According to DFT (PBEsol), CsKAc₂Cl₈ (No. 74) has an energy of mixing ΔE_mix (reference states: KAcCl₄ and CsAcCl₄, both in space group Fd3̄m) of -1.009 meV/atom.